Simulation summary

Q: What does r2SCAN give for CdS6Zn5 in #156 (1.5 GPa)?
A: The harmonic average of the effective mass of holes over crystal directions is 0.625 m0.